{"formula": "amorphous InGaZnO4 (a-InGaZnO4)", "case": "O atom (neighbours Ga at 1.88 Å (which has 5 O), Zn at 2.08 Å (4 O), In at 2.12 Å (5 O), Zn at 2.44 Å (5 O)), pristine structure from quench run 7, 1 eV line broadening, absolute energy scale set by the measured peak of ZnO", "xc": "LAK with a full core hole on r2SCAN geometries", "remark": "not checked against measurements; a learned potential made the glass", "O K-edge absorption cross section at the 1st of 2 peaks [Mb]": 1.08, "cross section at the 2nd of 2 maxima in the O K-edge NEXAFS [Mb]": 0.77}